DFT results

With PBE+rVV10L, we obtain for La1 O8 Sc1 Ta2 in C2 (remark: doubtful: it includes the strain energy of another functional's geometry) a formation energy of -3.20 eV per atom. Calculations on a sheet of cadmium chloride with WC yield an electron affinity of 3.87 eV.